Crystal & Space group & Case & Method & Remark & ΔE_f [eV atom⁻¹] \\
\hline
tetragonal NaLaSi₂O₆ & P4/mmm & - & revTPSS & doubtful: it includes the strain energy of another functional's geometry & -2.79 \\
rhombohedral Sr₂RuRhO₆ & R3̄ & - & DFT (PBEsol) & - & -1.82 \\
hexagonal ZrMnGe & P6̄2m & - & DFT (PBEsol) & - & -0.62 \\
orthorhombic Cd₂Hg₂SeTe₃ & Fmm2 & - & PET-OMAD-S (machine-learned potential) & - & -0.28 \\
trigonal LuCu₃P₂ & P3̄m1 & - & r2SCAN meta-GGA & - & -0.60 \\
monoclinic ZrVSe₄ & P2/m & - & rev-vdW-DF2 & - & -0.98 \\
orthorhombic Ti₂TaRh & Ama2 & - & SevenNet-0 (machine-learned potential) & - & -0.45 \\
tetragonal CdCrSi₄O₁₀ & P4/ncc & - & DFT (PBEsol) & - & -2.43 \\
tetragonal HfCuSiP & P4/nmm & - & DFT (PBEsol) & - & -0.75 \\
orthorhombic PdSi₃ & Pmmn & - & r2SCAN meta-GGA & - & 0.13 \\
Pt2Cu2Ga & R-3m & - & DFT (PBEsol) & - & -0.09 \\
tetragonal PbCdSn₂Se₄ & I4/mmm & - & SCAN+rVV10 & doubtful: it includes the strain energy of another functional's geometry & -0.46 \\
trigonal ZrMoSe₂Te₂ & P3̄m1 & - & r²SCAN+rVV10 & - & -0.73 \\
orthorhombic Mg₂Sn₂PAs₃ & Amm2 & - & PBEsol+D3(BJ) & doubtful: it includes the strain energy of another functional's geometry & -0.15 \\
tetragonal RbCd₂Zn₂As₃ & P4̄m2 & - & AM05 & - & -0.19 \\
Mg4P2ClI & R-3m & - & PET-MAD-S 1.6 (machine-learned potential) & - & -1.08 \\
monoclinic MgTiP₂O₈ & C2/m & - & DFT (PBEsol) & - & -2.65 \\
Hf2Pd2SiGe3 & Amm2 & - & HSE06 hybrid DFT & - & -0.51 \\
monoclinic OsAg₂CuO₄ & P2/m & - & DFT (PBEsol) & - & -0.52 \\
tetragonal ScMn₂P₂ & I4/mmm & - & SevenNet-l3i5 (machine-learned potential) & doubtful: it relaxed to a cell whose proportions differ from the given one's by over 8% & -0.98 \\
orthorhombic Sr₃SnH₂ & Cmcm & - & r²SCAN+rVV10 & - & -0.73 \\
orthorhombic NaGaTe₂ & Cccm & - & DFT-LDA & doubtful: it includes the strain energy of another functional's geometry & -0.47 \\
tetragonal BaCu₂GeS₄ & I4̄2m & - & MACE-MPA-0 (machine-learned potential) & - & -0.76 \\
tetragonal CuSn₂O₃ & P4mm & - & MACE-MPA-0 (machine-learned potential) & doubtful: it includes the strain energy of another functional's geometry & -1.11 \\
HfSnPtTe6 & P3m1 & - & HSE06+D3(BJ) & doubtful: it includes the strain energy of another functional's geometry & -0.51 \\
triclinic C₇H₅NS₅ & P1̄ & - & r²SCAN+D3(BJ) & - & 0.08 \\
trigonal AsS₂ & P3̄m1 & - & PET-OMat-S (machine-learned potential) & doubtful: it includes the strain energy of another functional's geometry & 0.07 \\
tetragonal La₂Fe₂O₃S₂ & I4/mmm & FM spin arrangement & DFT (PBEsol) & - & -2.08 \\
CsLaPbF6 & P31c & P3 order with 100% unlike pairs & r2SCAN meta-GGA & - & -3.51 \\
hexagonal ordered Hf₀.₁₂₅Ti₀.₈₇₅S & P6̄m2 & - & PET-MAD-S 1.6 (machine-learned potential) & - & -1.68 \\
tetragonal Ca₅Ga₄Sn & P4/mmm & - & DFT (PBEsol) & - & -0.49 \\
cubic Na3SbSe4 & I-43m & - & SevenNet-l3i5+D3(BJ) (machine-learned potential) & - & -0.76 \\